First-principles data

SiCl₃F* → SiCl₂F* + Cl* on Co/Si-terminated CoSi₂(110) by rev-vdW-DF2 -> stretched Si-Cl bond length in the TS geometry (bond breaking) 2.14 Å, imaginary frequency of the transition state (magnitude, rigid slab) 97 1/cm, net Bader charge of the adsorbate at the transition state -0.20 e, E_ZPE(TS) − E_ZPE(IS) -0.03 eV
gaseous Sb(SiH3)2, name: bis(silyl)antimony by binary-encounter-Bethe (BEB) theory on Hartree-Fock orbitals with an ωB97M-V threshold (remark: this method missed its lab check) -> maximum total electron-impact ionization cross section 14.0 Å²
amorphous In-Ga-Zn oxide (In:Ga:Zn = 1:1:2), Zn atom (bonded to 4 O; 3.05 Å from the defect) at an O vacancy (charge +2; the missing O was bonded to 1 Ga and 3 Zn; nearest metals Zn at 1.7 Å, Zn at 2.4 Å, Ga at 2.4 Å, Zn at 3.0 Å and Ga at 3.3 Å) by r²SCAN (remark: not checked against measurements; a learned potential made the glass; includes a lasting rearrangement of the glass; without the cell's charged background, about 0.2 eV higher per unit of positive charge; with the core hole its sign may differ) -> initial-state zinc 1s core-electron binding energy minus its mean value in the film without defects 0.04 eV, Zn 1s BE shift (initial state only, same atom, defective minus pristine) 0.10 eV
gas-phase oxidative addition MoHCp(CO)2 + HI → MoH2CpI(CO)2 by collision theory for hard spheres 5 Å across (remark: not checked against measurements; no saddle was found, and the real rate may be far lower; may be far slower at low pressure) -> log10 rate constant (upper bound, cm3 molecule-1 s-1, 100 °C, high-P limit) -9.6, log10 rate constant (upper bound, cm3 molecule-1 s-1, 200 °C, high-P limit) -9.6, log10 rate constant (upper bound, cm3 molecule-1 s-1, 300 °C, high-P limit) -9.5, log10 rate constant (upper bound, cm3 molecule-1 s-1, 400 °C, high-P limit) -9.5